Simulation summary

## Sr₄PtAg in P4/mmm
r2SCAN results
interband ε2 (0.5 eV): 22
interband ε2 (0.75 eV): 27
interband ε2 (1 eV): 23
interband ε2 (1.25 eV): 25
interband ε2 (1.5 eV): 25
interband ε2 (2 eV): 9.7

## LaCu₄Zn in F-43m
r2SCAN results
interband ε2 (0.5 eV): 33
interband ε2 (0.75 eV): 36
interband ε2 (1 eV): 33
interband ε2 (1.25 eV): 33
interband ε2 (1.5 eV): 27
interband ε2 (2 eV): 28

## Hf₂TiGa in P4/mmm
r2SCAN results
interband ε2 (3 eV): 14
interband ε2 (5 eV): 8.8

## TiAuZn₄ in P6/mmm
r2SCAN results
interband ε2 (3 eV): 16
interband ε2 (5 eV): 10

## YPt₅Ge in P4/mmm
r2SCAN results
interband ε2 (0.5 eV): 5.2
interband ε2 (0.75 eV): 15
interband ε2 (1 eV): 17
interband ε2 (1.25 eV): 22
interband ε2 (1.5 eV): 26
interband ε2 (2 eV): 32

## Ca₂Ga₇Ge in P-4m2
r2SCAN results
interband ε2 (0.5 eV): 27
interband ε2 (0.75 eV): 26
interband ε2 (1 eV): 23
interband ε2 (1.25 eV): 25
interband ε2 (1.5 eV): 25
interband ε2 (2 eV): 28

## Ho₃Pd₄Ge₄ in Immm
r2SCAN results
interband ε2 (3 eV): 16
interband ε2 (5 eV): 7.5

## Y₃BC₃ in P4/mmm
r2SCAN results
interband ε2 (0.5 eV): 8.0
interband ε2 (0.75 eV): 4.5
interband ε2 (1 eV): 8.2
interband ε2 (1.25 eV): 11
interband ε2 (1.5 eV): 11
interband ε2 (2 eV): 7.0

## TiTaRhIr in I-4m2
r2SCAN results
interband ε2 (3 eV): 22
interband ε2 (5 eV): 15

## Ca2MgAg4Al3 in P-4m2
r2SCAN results
interband ε2 (0.5 eV): 77
interband ε2 (0.75 eV): 36
interband ε2 (1 eV): 21
interband ε2 (1.25 eV): 25
interband ε2 (1.5 eV): 16
interband ε2 (2 eV): 9.2

## YCu₂As₂O₄Se₂ in C2/m
r2SCAN results
interband ε2 (3 eV): 4.4
interband ε2 (5 eV): 4.8

## Ba2CuAu6In in C2/m
r2SCAN results
interband ε2 (3 eV): 7.3
interband ε2 (5 eV): 4.8